Calculated properties

thallous triiodide (TlI3) [#166], element: Tl / PBEsol, harmonic / PBEsol frequency of the lowest zone-center optical mode (imaginary given as negative) -20 1/cm / highest Γ-point phonon frequency without LO-TO splitting (PBEsol) 135 1/cm / min ω_ph(q) over cell-doubling q (PBEsol, < 0 if imaginary) -17 1/cm / most negative phonon frequency (PBEsol, 0 if no imaginary modes) -20 1/cm / maximum phonon frequency (PBEsol) 167 1/cm
SrMgIn4P4 [#166] / DFT (PBE) / volume 25.2 Å³/atom
ilmenite-type ZnSnO3 [R-3] / r2SCAN meta-GGA / frequency shift per unit pressure of the highest Gamma-point phonon 4.87 cm⁻¹ per GPa / Grüneisen constant of the highest-wavenumber vibration at the Brillouin zone centre 1.28 / pressure shift rate dν/dP of the highest-wavenumber Raman band 4.87 cm⁻¹ per GPa / smallest zone-centre mode Grüneisen parameter γ_i (ω > 50 cm⁻¹) 0.45 / bulk modulus B under hydrostatic conditions 166 GPa / highest Γ-point phonon frequency without LO–TO splitting 633 1/cm
Lu(BF4)F2 [#115] / r2SCAN meta-GGA / enthalpy of formation -3.61 eV/atom
betaII-trilithium vanadate / r2SCAN+rVV10 / volumetric mass density 2.73 g cm⁻³ / E_compound − E_competing phases -151 meV/atom / cohesive energy (E_coh) 5.22 eV/atom
Nb4C2PCl2 [#160] / r2SCAN+rVV10, from the Fermi surface / ⟨ω_p⟩ 4.02 eV
LuCuO2 [#194] / r2SCAN meta-GGA / volumetric mass density 7.76 g cm⁻³ / E_compound − E_competing phases 28 meV/atom / cohesive energy (E_coh) 6.05 eV/atom
KNa2(IO3)3 [P3c1] / r2SCAN meta-GGA / total magnetic moment per atom 0.00 μB/atom
ScNbH4 [#123] / DFT (PBEsol) / e-ph-limited resistivity at 300 K, minimised over current direction 18.49 μΩ cm / ρ_max/ρ_min over crystal directions 1.71 / electron-phonon resistivity at 77 K in the Ziman approximation 3.05 μΩ cm / temperature coefficient of the phonon-limited resistivity at 300 K 0.41 % per K / Drude relaxation time at 300 K 21.2 fs / Drude plasma frequency ω_p from PBEsol 3.28 eV
CaHgC4 [#191] / r2SCAN meta-GGA / total magnetic moment per atom 0.00 μB/atom
LaHg2 [P6/mmm] / r2SCAN meta-GGA / max. atomic moment 0.12 μB / μ_0M_s 0.03 T / modulus of the electron spin polarization P(E_F) 22 % / energy of the lowest non-ferromagnetic order relative to the ferromagnetic state 7 meV per magnetic atom
SrAu2Si2 [I4/mmm] / r2SCAN meta-GGA / computed E_g 0.00 eV
Hg2Si2O5 [C2] / r2SCAN, on the structure from HSE06, of the electrons alone, at long wavelengths / index of refraction computed with r²SCAN 1.721 / birefringence Δn (r2SCAN) 0.387
CsSr2Nb3O10 [#123] / HSE06 hybrid DFT / computed minimum direct energy gap 3.35 eV
ZnHfN2 [P3m1] / r2SCAN meta-GGA / volume 12.1 Å³/atom
NaNiH3 [#221] / r2SCAN meta-GGA / cohesive energy (E_coh) 2.77 eV/atom